DFT results

Crystal	Symmetry	Functional	Remark	Alloy formation enthalpy from the P21/m parent compounds PtSeTe and GeSeTe [meV/atom]
triclinic PtGeSe<sub>2</sub>Te<sub>2</sub>	P-1, no. 2	DFT-LDA	doubtful: it includes the strain energy of another functional's geometry	-23.15